{"compound": "Rb2SnIBr5", "space_group": "No. 107", "method": "r2SCAN+rVV10", "distance between the nearest tin and bromine atoms [Å]": 2.62, "distance between the nearest tin and iodine atoms [Å]": 2.82, "distance between the nearest rubidium and bromine atoms [Å]": 3.80}